DFT results

- Y/W co-substituted Pca2₁ Hf₀.₅Zr₀.₅O₂ (Y on 12.5% of cation sites, W on 6.25% of cation sites), mechanically free, single Hf₁₃Zr₁₃Y₄W₂O₆₄ SQS, monodomain, long axis as 1, polarization as 3, sign of P taken from the fluorite reference: HSE06 hybrid DFT (remark: not checked against measurements) elastic tensor component C44 83 GPa, elastic tensor component C55 65 GPa, elastic tensor component C66 104 GPa
- MgO (space group Fm-3m), interstitial Ag, in the lowest form on its migration path: HSE06 hybrid DFT (remark: a rival form or path lies close; not checked against measurements) V_rel (q = +1, E_F = VBM) 32.0 Å³, relaxation volume in charge state +1 with the Fermi level at the conduction band minimum 42.3 Å³
- first-order saddle point on the gas-phase reaction path from MoF₆ + Si(OH)(NH₂)₃ to Mo(OSi(NH₂)₃)F₅ + HF, singlet path; second reactant: a molecular model of a silanol on nitride; surface modeled: silicon nitride: ωB97X-D3(BJ) imaginary frequency ν‡ (absolute value) 558 cm^-1, Hirshfeld charge of the first reactant fragment -0.08 e
- Al₃Ru₂ (space group I4/mmm, No. 139), Co-on-Al substitution (Co_Al), Wyckoff position 4e (Al): DFT (PBEsol) (remark: not checked against measurements) defect formation energy relative to the lowest-energy Co site at the Ru-rich limit where a native defect becomes spontaneous 0.00 eV, defect formation energy relative to the lowest-energy Co site at the Al-rich limit where a native defect becomes spontaneous 2.84 eV, E_f − E_f,min for Co sites at mid-range chemical potentials 1.02 eV
- ZrHfO₄ (space group Pc, No. 7), H interstitial (Hᵢ), total magnetic moment 1 μB for q = 0 and 0 μB for q = -1: HSE06 hybrid DFT (remark: one charge is never the lowest (negative U); a lower electronic state was found; the host also self-traps holes; such energies were too low in their lab check) vertical PL energy, valence band hole captured by the defect at q = -1 0.71 eV
- PH₃ adsorption on Si(100)-2×1 with a single Cl on each atom of every dimer, adsorbed without dissociation, 0.85/nm²: RPBE-D3//r²SCAN+rVV10 (remark: not checked against measurements) E_ad (negative values indicate attraction to the surface) -0.14 eV
- gas-phase reaction Ru(EtCp)Et(CO)2 → RuEt(CO)2 + EtCp: a collision-limit estimate on ωB97M-V//PBE0-D3(BJ) (remark: not checked against measurements; unsure, as CCSD(T) disagrees) log10(k∞,max/s⁻¹) at 200 °C -19.1, log10(k∞,max/s⁻¹) at 300 °C -12.1, log10(k∞,max/s⁻¹) at 400 °C -7.1
- Ge (Fd-3m) with Si on 0.781% of the Ge sites (3.4×10²⁰ cm⁻³), periodic array of neutral dopants, at the undoped r2SCAN lattice, no spin-orbit coupling, conduction band edge taken at L: r2SCAN meta-GGA (remark: not checked against measurements) conduction band velocity renormalization v/v_undoped at the nominal Fermi level for one electron per dopant (corrected for Brillouin-zone folding) 1, spectral weight retained by the unfolded CB at the energy that one electron per dopant would fill it to 100 %, Si-projected weight of the conduction band at the E_F expected for one electron per dopant 0.6 %, wavefunction weight of the undoped conduction band on the replaced atom, at the nominal Fermi level for one electron per impurity atom 0.8 %